Calculated properties

Crystal & Space group & Method & Result \\
\hline
SiTe3 & Pnma & HSE06 & calculated E_g (direct) 0.86 eV; calculated SOC-corrected band gap 0.56 eV \\
CdZnSeS & R3m & the study of doping limits (r2SCAN, against HSE06's band edges) & n-type pinning energy below the CBM -0.46 eV; p-type pinning level E_pin − E_VBM -0.39 eV; lower of the n-type and p-type doping limits -0.46 eV \\